DFT results

* LiHoS2 [R-3m]: HSE (remark: 4f levels left out) calculated Eg^dir 3.97 eV, calculated band gap with SOC 2.78 eV
* tetragonal La2GeS [I41/amd, No. 141]: RPBE RPBE adsorption energy of H 0.06 eV
* wurtz-stannite Ag2CdSiS4, Pd_Ag center: r²SCAN, against HSE06's band edges defect donor level below the conduction band edge 1.62 eV, depth of the defect's deepest level from the nearer band edge 0.89 eV, EA − EV 1.32 eV, classical capture barrier height in the configuration coordinate diagram 0.33 eV, acceptor PL peak energy 0.81 eV
* orthorhombic Ni4Si [Cmmm, No. 65]: r²SCAN (remark: the magnetic order is undecided) highest magnetic moment on any atom 0.36 μB, Js 0.21 T, Fermi-level spin polarization magnitude 47 %, energy of the lowest non-ferromagnetic order relative to the ferromagnetic state 3 meV per magnetic atom